Computed values

When the (110) surface of Ga2GeTe [I-42d] (4.2 Å film) is calculated with DFT (LDA), the ionization potential is 5.2 eV.
When tetragonal Rb2PdI6(101) [No. 87] (19.0 Å thick film) is calculated with hybrid DFT (HSE06), the ionization potential is 6.1 eV.